First-principles data

| compound | symmetry | system | method | cleaving energy [J/m²] |
|---|---|---|---|---|
| InPN2 | #156 | free-standing 2D crystal, 2 layers | PBE+D3(BJ) | 0.4 |